First-principles data

| crystal | space group | functional | result |
|---|---|---|---|
| ZnSnS3 | R-3 | r2SCAN+D3(BJ) | volume 21.2 Å3/atom |
| Mo5Sn | Cmmm | PBEsol | computed band-gap energy 0.00 eV |